First-principles data

At the rSCAN level, the (110) face of WMoSi₄ in Cmme (film thickness 3.9 Å) (remark: doubtful: it includes the strain energy of another functional's geometry) shows a surface energy σ of 2.48 J/m^2.
At the PBE level, a Ti-for-Bi substitution (Ti_{Bi}) in Cs₂AgBiCl₆ double perovskite in Fm-3m (substitution level 1/4) shows a substitution energy of -2.02 eV.
At the r2SCAN level, PdSn₄ in Ccce shows a density of electronic states g(E) within roughly 0.2 eV on either side of the Fermi level of 0.322 states/eV per atom.
According to MACE-MPA-0 (machine-learned potential), YMn₆Si₄Ge₂ in P6/mmm has a single-crystal elastic constant C44 of 82.12 GPa, a highest zone-center phonon frequency of the computed cell of 395.2 cm⁻¹, a ν (Hill average) of 0.220, an aggregate compressional wave velocity VP of 6.029 km s⁻¹, a polycrystalline transverse sound velocity of 3.613 km s⁻¹ and a θD from elastic constants of 496.5 K.